{"compound": "amorphous InGaZnO₄ (a-InGaZnO₄)", "system": "O atom (bonded to 1 Ga and 3 Zn; 1.80 Å from the defect) at interstitial H (charge -1; as a hydroxyl; nearest metals Zn at 2.3 Å, Ga at 2.4 Å, Zn at 2.6 Å, Ga at 2.7 Å and Zn at 2.7 Å)", "method": "r²SCAN", "remark": "such values missed their lab check; a learned potential made the glass; the structure isn't a minimum in HSE06; it may ionize in a larger cell; metals trap two of the electrons, and in HSE06 such forms are almost never as stable as charge +1; includes a lasting rearrangement of the glass", "quadrupole coupling C_Q of ¹⁷O [MHz]": -1.47, "field-gradient asymmetry η": 0.45}